{"compound": "Mn3Co4Ga", "space_group": "I4/mmm", "system": "(114) surface", "method": "DFT-r2SCAN", "work function [eV]": 4.51}
{"compound": "Y3Cu2Al7", "space_group": "R-3m", "system": "(0001) facet", "method": "DFT-r2SCAN", "work function [eV]": 3.14}